## TiSSe [I212121], ε_[010] = +1%, uniaxial
DFT (r2SCAN) results
V/N: 28 Å³ per atom

## Cd2Zn5Te7 [R3m]
DFT (PBEsol) results
V/N: 30 Å³ per atom